Simulation summary

r2SCAN+rVV10 run on SnₓW₁₋ₓS₂ (x = 0.952) (P3̄m1, No. 164), disordered solid solution finished: enthalpy of mixing = 11.1 meV per atom, interaction parameter of mixing Ω_mix = 0.737 eV per shared site, net spin magnetic moment per atom = 0.03 μ_B/atom, crystallographic density D_x = 4.48 g cm⁻³, relative volume deviation from Vegard's law = 0.6 %
r2SCAN run on Nb₃Te₀.₂₅Sb₀.₇₅ (Pm3̄n, No. 223), disordered solid solution finished: enthalpy of mixing = -9.9 meV per atom, interaction parameter of mixing Ω_mix = -0.210 eV per shared site, crystallographic density D_x = 9.09 g cm⁻³, relative volume deviation from Vegard's law = -0.1 %